InGaZnO4 in the amorphous phase, O atom (neighbours Zn at 1.88 Å (which has 4 O), Zn at 1.90 Å (4 O), In at 2.00 Å (5 O)), sample 7, generated by quenching, no defect introduced, smeared by 1 eV, energy axis anchored to the peak position measured for ZnO
functional: r²SCAN with a full core hole
remark: such values missed their lab check; a learned potential made the glass
O K-edge absorption threshold (taken at a cross-section of 0.25 Mb): 531.62 eV
centre of gravity of the oxygen K-edge X-ray absorption spectrum over 528–548 eV: 538.75 eV
O K-edge XANES peak energy (peak 1 of 3): 536.1 eV
absorption peak position E_peak at the O K edge (peak 2 of 3): 539.2 eV
O K-edge absorption peak energy (3rd of 3 peaks): 547.0 eV